hexafluoroacetylacetone (enol) adsorbed on bare cubic TaN(100), distorted, coverage 0.65 per nm², intact
functional: vdW-DF2
remark: the same calculation in r2SCAN+rVV10 missed its lab check; the thin slab distorts; the surface is metastable, as it has a lower form
E_ad (negative values indicate attraction to the surface): -3.21 eV

gaseous Ru(CO)(NH3), name: ammine(carbonyl)ruthenium
functional: CCSD(T)//ωB97X-D3(BJ)
remark: not checked against measurements
vertical IP: 6.71 eV